Computed values

CsTl(SeH)2 (I4/m) by r2SCAN+rVV10 → electrons per atom (filled shells, Cs 5p) 5.9, band centre from the valence band top (filled shells, Cs 5p) -7.75 eV, electrons per atom (filled shells, Tl 6s) 1.9, band centre from the valence band top (filled shells, Tl 6s) -4.36 eV, electrons per atom (filled shells, Tl 6p) 1.0, electrons per atom (filled shells, H 1s) 0.6
C2H2N8O3Pb (C2/c) by r2SCAN + spin-orbit coupling → valence spin splitting 0.00 meV, valence spin splitting coefficient α 0.00 eV Å, conduction spin splitting 0.00 meV, conduction spin splitting coefficient α 0.00 eV Å
HfAu2Zn (P4/mmm) by r²SCAN → mean Bader basin volume (Hf) 14.0 Å³, mean Bader basin volume (Au) 21.8 Å³, mean Bader basin volume (Zn) 11.9 Å³
Mg2CdZn2Se5 (Imm2) by r2SCAN+rVV10 shifted to the HSE06 gap → computed onset above band gap 0.16 eV, onset of direct absorption at 10 per μm 3.66 eV, direct absorption at 589 nm 0.00 per μm, efficiency of an ideal solar cell 0.5 μm thick by direct absorption 10.6 %
Y2Fe2C3 (C2/m) by r²SCAN → bulk modulus 127 GPa
CaCdUF8 (I-4m2) by r2SCAN+U → nearest neighbours (U–F) 2.29 Å, nearest neighbours (Cd–F) 2.34 Å, nearest neighbours (Ca–F) 2.36 Å
GaAl7 (Fm-3m) by r²SCAN → states at the Fermi level per eV per atom of its element (Ga 4s) 0.11, states at the Fermi level per eV per atom of its element (Ga 4p) 0.23, states at the Fermi level per eV per atom of its element (Al 3p) 0.27
NiCu4Sn (Pmmn) by r²SCAN → electrons per atom (filled shells, Ni 3d) 9.0, band centre from the Fermi level (filled shells, Ni 3d) -1.53 eV, electrons per atom (filled shells, Cu 3d) 9.8, band centre from the Fermi level (filled shells, Cu 3d) -3.27 eV, electrons per atom (filled shells, Sn 5s) 1.5, band centre from the Fermi level (filled shells, Sn 5s) -8.44 eV
Sr2CuNSe (P4/mmm) by r²SCAN → distance to the next valence band 0.00 eV
TaAlB4 (P6/mmm) by r²SCAN → quadrupole coupling size (Al) 3.26 MHz, highest NQR line (Al) 0.979 MHz, field gradient Vzz (B) 0.65 ×10²¹ V/m², field gradient's asymmetry (B) 0.00, quadrupole coupling size (B) 0.638 MHz, highest NQR line (B) 0.319 MHz
BaAuSn (P-6m2) by r²SCAN → bulk modulus 42 GPa
K2HfBr2Cl4 (C2/m) by r2SCAN+rVV10 → elastic constant (C11) 28.7 GPa, elastic constant (C12) 11.9 GPa, elastic constant (C13) 12.6 GPa, elastic constant (C22) 30.7 GPa, elastic constant (C23) 8.1 GPa, elastic constant (C33) 23.2 GPa
Tl6CoCl8 (R-3m) by r2SCAN+U+rVV10 → sizes of spin moments (with spin-orbit coupling, Co) 2.70 μB, net spin moment (with spin-orbit coupling) 3.00 μB per formula unit
pseudowollastonite (CaSiO3) (C2/c) by r²SCAN → bulk modulus 89 GPa [observed: CaSiO3 (perovskite, Pm-3m): bulk modulus 246 GPa (298 K, extrapolated to zero pressure (unquenchable phase), K0' fixed at 4, XRD compression)]
YBiCu2O2Se2 (P4mm) by r²SCAN → elastic constant (C11) 172 GPa, elastic constant (C12) 58.6 GPa, elastic constant (C13) 59.7 GPa, elastic constant (C33) 110 GPa, elastic constant (C44) 28.8 GPa, elastic constant (C66) 44.2 GPa
Ba2ScMg3Sn4 (P-4m2) by r²SCAN → permittivity at 633 nm (ε1) 7.1, permittivity at 633 nm (ε2) 18